Calculated properties

rev-vdW-DF2//r²SCAN+rVV10 predicts that the etch step (*O)3Si(OH) + H2O(g) → (*O)2Si(OH)2 + *OH (H2O breaking the Si-O back bond, with a neighbouring group of the surface as the proton's relay) on α-cristobalite SiO2(101) with 4.9 single silanols per nm² (1.63 nm² cell) (remark: not checked against measurements) has an energy of adsorption before reaction (negative = favourable) of -0.69 eV, a ΔE_rxn from isolated reactants to product of 0.59 eV and a net energy change from non-interacting reactants to product at the preferred site among those tested of -0.07 eV.

RPBE//r²SCAN+rVV10 gives the reaction AsH3(g) + H* → AsH2* + H2(g) (exchange with a surface group; the two bonds swap partners) at a surface Si atom that is rebonded to a step on H-terminated Si(001)-(2×1) with rebonded SB steps (surface cell area 4.73 nm²) (remark: not checked against measurements) a ΔE_ads before reaction (negative if bound) of 0.14 eV, an energy of the separated products relative to the separated reactants of -0.18 eV, a reaction energy from separated reactants to adsorbed products, before desorption of -0.12 eV and a desorption energy of the gas-phase product of -0.07 eV.